Simulation summary

Q: What does r2SCAN give for Sc2InGaO6 (No. 164) (at a pressure of 6 GPa) (remark: without LO-TO splitting)?
A: The highest optical phonon frequency at Γ is 695 cm-1.